Calculated properties

DFT-HSE06 run on Ba5BiAsO2 in Cm finished: ⟨d⟩ from the As site to its 8 NNs = 3.505 Å